According to DFT-r2SCAN, a neutral V vacancy (next to 8 V) in V3W [Fm-3m] (32-atom cell) has an average outward relaxation of the first-neighbor shell around the defect of -0.043 Å and a largest displacement of a host atom of 0.043 Å.
At the DFT-r2SCAN level, a Ga dopant on a Si site in Ni6BSi2 [P31m] (1 in every 6 substituted) shows an energy of substitution of 0.7 eV.
At the DFT (LDA) level, Au substituting for Si in Fe5Si3 [P63/mcm] (1 in 12) (remark: doubtful: it includes the strain energy of another functional's geometry) shows an energy of substitution of 3.8 eV.
At the r²SCAN+D3(BJ) level, Br substituting for S (site 1 of 3) in orpiment (As2S3) [P21/c] (8.33% Br) shows a lattice constant a of 4.333 Å, a lattice parameter b of 9.642 Å, a cell length c of 12.22 Å, a ⟨d⟩ from the doped site to its 2 NNs of 2.883 Å and a relative change in mean atomic volume of 2.278 %.
At the PBEsol+D3(BJ) level, Cs6GaBAs4 [C2] shows a ΔHf of -0.5 eV/atom.
At the DFT-HSE06 level, a neutral As monovacancy (site 2 of 2) in TaNb5As2P4 [Cm] (supercell size: 36 atoms) shows a density of states within about 0.4 eV of the Fermi energy of 0.253 states/eV per atom.
At the DFT-PBEsol level, Hf3TiBi2P2 [P3m1] shows a C33 of 193.1 GPa, a C44 of 109.0 GPa and a νH of 0.263.
According to DFT-r2SCAN, a (001)-oriented surface of NbCoGe [Pnma] (3.5 Å thick) has a mean nearest-neighbour distance of 2.382 Å, a film thickness t from the outermost nuclear positions of 2.333 Å and a shortest interatomic contact of 2.268 Å.
At the DFT-PBEsol level, Ca4Cu6AlInSn8 [I-42m] shows a ΔHf of -0.3 eV/atom.
At the BEEF-vdW level, a (010)-oriented surface of LiAg3Ru2O6 [C2/m] (13.3 Å thick) (remark: doubtful: it includes the strain energy of another functional's geometry) shows a surface energy per unit area of 1.1 J/m2.
According to PET-OMAD-S (machine-learned potential), a neutral Pd monovacancy (site 5 of 5) in Pd12In3Sn [P4/mmm] (32-atom host supercell, chemical potentials taken from the elemental phases) has a defect formation enthalpy ΔHf of 1.2 eV.
At the HISS level, a (010)-oriented surface of TiWB2 [Pmc2_1] (9.0 Å thick) shows a density of states within about 0.2 eV of the Fermi energy of 0.345 states/eV per atom.
According to r²SCAN+SOC, the (11-20) surface of Y3N2 [R-3m] (6.9 Å film) has an electron work function of 3.0 eV.
According to r²SCAN+D3(BJ), a (010)-oriented surface of ScZr5N6 [C2/m] (9.6 Å thick) has an electron work function of 2.5 eV.
At the DFT-r2SCAN level, the (100) surface of Fe8Pt [I4/mmm] (17.1 Å film) shows an electron work function of 3.8 eV.
At the DFT-PBEsol level, Rh2PdZn3 [P4/mmm] shows a density of states within about 0.4 eV of the Fermi energy of 0.539 states/eV per atom.
According to DFT-r2SCAN, a (100)-oriented surface of KAuBr3 [C2/m] (21.5 Å thick) has a surface energy per unit area of 0.2 J/m2.
According to DFT (LDA), Na2MoCl5F [Cm] (remark: doubtful: it includes the strain energy of another functional's geometry) has a ΔHf of -1.9 eV/atom.
At the DFT-r2SCAN level, Sr4Ag4TeS3Br4 [I4mm] shows a ΔHf of -1.4 eV/atom.
At the DFT-r2SCAN level, a neutral Ta monovacancy in TiTaB3 [Cmcm] (supercell size: 50 atoms) shows an average outward relaxation of the first-neighbor shell around the defect of -0.018 Å and a largest displacement of a host atom of 0.078 Å.
According to r²SCANh, CaMg2CdTe3Se [Immm] (remark: doubtful: the cell and its end members may not have kept one structure) has a formation energy referenced to the I4/mmm phases of CaMg2CdSe4 and CaMg2CdTe4 of 10.56 meV atom⁻¹.
At the mBEEF level, a (110)-oriented surface of Pb3Se2Te [P2/m] (3.8 Å thick) shows an ionization potential of 4.5 eV.
At the OFR2 level, a neutral Cu monovacancy (13-fold site) in ordered Hf0.5Ti1.5Cu [P4mm] (supercell size: 24 atoms) shows a density of states within about 0.4 eV of the Fermi energy of 0.768 states/eV per atom.
According to GAM, Sr substituting for Ba in BaYCuSe3 [Cmcm] (1 in 6) has a calculated max. energy gap near EF of 1.132 eV and a calculated energy gap between occupied and unoccupied states of 1.132 eV.